Calculated properties

Calculations on a sheet of AgNCO [P2₁/m] (3 monolayers) with rVV10 yield an electron affinity of 4.67 eV.